Computed values

Formula; System; Theory; Remark; Adsorption energy of the intact molecule, negative when bound [eV]
SiOCH, modeled as methylated amorphous SiO2 with 2.8 Si-CH3 and 1.4 OH per nm²; "bis(ethylcyclopentadienyl)ruthenium adsorbed on a full inhibitor layer of pivalic acid (bound by tBuCOOH + OH* → C5H9O2* + H2O; 0.7 per nm²), simulation cell cross-section 1.45 nm²"; optB88-vdW//r2SCAN+rVV10; "not checked against measurements; one patch of a glass that a learned potential made; the slab may have a lower form"; -0.99
clean (110) facet of W; "HfCl4 adsorbed on a full inhibitor layer of trimethoxy(phenyl)silane (bound by SiPh(OMe)3 → SiC9H13O3* + ½ H2; 1.3 per nm²), simulation cell cross-section 1.48 nm²"; rev-vdW-DF2//r2SCAN+rVV10; "not checked against measurements; the inhibitors move aside, over an unknown barrier"; -1.33
amorphous Si3N4, surface groups: 4.3 NH2/nm² + 4.3 NH/nm²; "HfCl4 adsorbed on a full inhibitor layer of dichlorodimethylsilane (bound by SiMe2Cl2 + H* → SiC2H6Cl* + HCl; 2.6 per nm²), simulation cell cross-section 1.16 nm²"; optB88-vdW//r2SCAN+rVV10; "not checked against measurements; one patch of a glass that a learned potential made; the slab has a lower form"; -0.73